DFT results

A C atom (bonded to N and 4 Ti of the surface) of reacted CF (split into C (on N and Ti) and F (on Ti)) on TiN(100) (clean surface) (surface coverage 0.86 nm⁻²) was studied in r2SCAN+rVV10 (remark: other products may be lower), where its adsorbate–substrate bond distance d(C–N) equals 1.32 angstrom, its d_min(C_ads–Ti_surf) equals 2.43 angstrom, its d_max(C–Ti) to the surface equals 2.46 angstrom and its height relative to the topmost heavy atom of the surface before adsorption equals 1.1 angstrom.